Ta2VC2 (R-3m) | r2SCAN meta-GGA | calculated band gap: 0.0 eV